First-principles data

Bi3SbSe2Te4 (#6) by r2SCAN0 (remark: doubtful: it includes the strain energy of another functional's geometry) -> enthalpy of mixing ΔH_mix from the R-3m end members Sb2SeTe2 and Bi2SeTe2 0.781 meV/atom
BiSbSeTe2 (#10) by TM (remark: doubtful: it includes the strain energy of another functional's geometry) -> enthalpy of mixing ΔH_mix from the R-3m end members Sb2SeTe2 and Bi2SeTe2 2.758 meV/atom